Computed values

RPBE//r2SCAN+rVV10 predicts that the reaction Cu(hfac)* + Hhfac(g) → Cu(hfac)2* + H* (on O) at a top Cu atom (originally bonded to 3 O) on bare CuO(111) (1.39 nm² cell) (remark: not checked against measurements; a state may be metastable; crowded by its periodic images; its electronic state is in doubt; r2SCAN+rVV10 distorts this crystal's cell) has an energy of reaction for ligand uptake of 0.90 eV.

DFT-HSE06 gives HfO2:(Al,Nb) in the polar Pca2₁ phase, on 3.12% and 3.12% of cation sites respectively (stress-free, one quasi-random Hf30AlNbO64 cell) a mean static relative permittivity at constant strain of 21.9, a static dielectric tensor component ε11 at fixed strain, with 1 along the long axis a of 18.8, a static dielectric constant along b at fixed strain of 23.8 and a static dielectric constant along the polar c axis at fixed strain of 23.0.

r2SCAN+rVV10 gives a surface Ru atom (bonded to H and 9 Ru; 1.2 Å below the adsorbate-free surface's top heavy atom; one of 3 alike) beside intact adsorbed Al(NMe2)3 on Ru(0001)-(2×2) with 0.25 ML of O in hcp sites (coverage 0.99 per nm²) a bond length d(Ru-H) of 1.92 angstrom, a shortest Ru-Ru bond distance of 2.57 angstrom and a d_max(Ru–Ru) of 2.71 angstrom.

PBEsol ΔSCF on HSE06 geometries gives an O atom (bonded to 1 Si at 1.60 Å and 1 Hf at 1.99 Å with an angle of 129°; 2.4 Å into the amorphous SiO2 from the SiO2/HfO2 interface nearest the channel's upper face) in a stack of Si(001)/SiO2/HfO2 structure with aluminum incorporated in the gate dielectric (remark: atoms' shifts narrowly missed their lab check; one small model of the interface) a ΔBE(O 1s) vs. the interior mean of the a-SiO2 on the channel's top surface of -1.26 eV, an initial-state part of ΔEB(O 1s) w.r.t. the mean EB of interior sites in the amorphous SiO2 atop the channel of -0.69 eV and a core-hole relaxation part of the O 1s chemical shift with respect to the interior average of the amorphous SiO2 on the channel's upper surface of -0.57 eV.

RPBE//rev-vdW-DF2 predicts that the reaction Al(N(CH3)2)3Br* → Al(N(CH3)2)2Br* + N(CH3)2* on Al-terminated γ-TiAl(110) has a forward activation barrier from the adsorbed reactant of 0.57 eV.

RPBE//r2SCAN+rVV10 gives the reaction Zn(CO)* + CO(g) → Zn(CO)2* at a top Zn atom (originally bonded to 4 F and 1 O) on fluorinated ZnO(10-10) in the wurtzite structure, 11.9×10¹⁴ F/cm² (1.34 nm² cell) (remark: not checked against measurements; a state may be metastable; the surface is metastable, as it has a lower form) an energy of reaction for ligand uptake of 0.35 eV.

DFT-PBEsol gives a single Rh adatom on Si(100)-(2×1), with one H on each dimer atom (including any reaction with the surface) (remark: the same calculation in r2SCAN+rVV10 missed its lab check; an atom lies within the surface; it reacts with the surface, and a lower structure may well be missing) an atomic binding energy to the surface, referenced to the atom in vacuum (positive if bound) of 6.00 eV.

ωB97M-V//ωB97X-D3(BJ) gives gaseous BCl2 (name: boron dichloride) (remark: not checked against measurements) a vertical ionization potential of 8.65 eV, a VEA of 0.74 eV, an adiabatic electron affinity Eea of 1.43 eV and an E(neutral) − E(anion) at the anion's equilibrium geometry of 2.21 eV.